Compound  Symmetry  System  Functional  Remark  Result
tetragonal SiO2  I41/amd, tetragonal  N_O defect, x_N = 12.5%  PBE+D4  -  net spin magnetisation per cell 1 Bohr magnetons; max. atomic spin moment m_s 0.904 Bohr magnetons
KMgH3  Pm-3m  neutral H vacancy, 40-atom cell  HSE06@PBE  doubtful  net spin magnetisation per cell 1 Bohr magnetons
rhombohedral Nb2Li16N8O  R-3, rhombohedral  neutral Vac_Li defect (next to 5 Li, 3 N and 1 O), 27 atoms/cell  GGA-PBEsol  -  net spin magnetisation per cell 1 Bohr magnetons; max. atomic spin moment m_s 0.159 Bohr magnetons
cubic MnN2O6  Pa-3, cubic  Ag_Mn defect, 1/4 substitution  GGA-PBE  -  net spin magnetisation per cell 14 Bohr magnetons; max. atomic spin moment m_s 4.211 Bohr magnetons